## trigonal CsKCd2Sb2 (P-3m1), (11-20) face, 7.2 Å thick
TASK results
E_vac − E_CBM: 2.19 eV

## cubic strontium titanate, substitutional Co impurity at the Ti site (CoTi), site fraction 1/8
r²SCAN results
remark: doubtful: the cell's symmetry or starting geometry may have kept it from a lower structure
avg. dopant–NN distance (6 neighbors): 1.950 Å

## tetragonal Cs2PbF2Cl2 (I4/mmm)
GGA-PBEsol results
bulk modulus: 24 GPa

## TlSe-type KInS2 (I4/mcm)
PBEsol+D3(BJ) results
calculated width of the largest electronic gap close to EF: 2.113 eV
calculated E_LUMO − E_HOMO: 2.113 eV

## Ta2S (P4/nmm), sheet, 1 layer
HSE06+D3(BJ) results
calculated E_gap: 0.00 eV

## MnCr2S4 (P-1), neutral Mn interstitial, 28-atom cell, from the pure elements
LDA results
remark: doubtful: it includes the strain energy of another functional's geometry
formation energy: 0.35 eV

## KNO2 (P21/c), (010) surface, 4.8 Å film
SevenNet-l3i5 (machine-learned potential) results
γ_surf: 0.24 J/m2

## monoclinic MgMoF5 (C2/c), neutral Mg vacancy (VMg), 28 atoms per supercell
HSE results
remark: not the ground state
calculated width of the largest electronic gap close to EF: 1.600 eV
calculated E_LUMO − E_HOMO: 0.137 eV
total magnetic moment per cell: 10 μ_B
highest spin magnetic moment among all atomic sites: 1.719 μ_B

## monoclinic Sr2Ru3O8 (C2/m)
HISS results
total magnetic moment per atom: 0.46 μ_B/atom

## orthorhombic Au3Cu13 (Amm2)
r²SCAN results
a-axis length: 7.283 Å
b: 7.427 Å
c-axis length: 7.506 Å

## orthorhombic V3B3C (Cmcm), (001) face, 7.4 Å thick
HSEsol results
remark: doubtful: it includes the strain energy of another functional's geometry
γ_surf: 3.94 J/m2

## MnP-type iron arsenide
GGA-PBEsol results
remark: not the ground state
total magnetic moment per atom: 0.24 μ_B/atom

## hexagonal PdCu2Sn2 (P-6m2)
HSE results
calculated E_gap: 0.00 eV

## tetragonal InAl3Sb4 (I-42m), substitutional As impurity at the Sb site (AsSb), doped with 12.5% arsenic
HSE results
a-axis length: 6.204 Å
c-axis length: 12.37 Å
avg. dopant–NN distance (4 neighbors): 2.557 Å
relative change in volume per atom: -2.858 %

## tetragonal Sr2PdPt3Sb4 (P-4m2)
TM results
average DOS within approximately ±0.4 eV of the Fermi level: 0.478 states/eV per atom

## rhombohedral HfSeH2 (R3m), neutral H vacancy (VH) (site 2 of 2), 32 atoms per supercell
GGA-PBEsol results
remark: doubtful
total magnetic moment per cell: 0.111 μ_B
highest spin magnetic moment among all atomic sites: 0.007 μ_B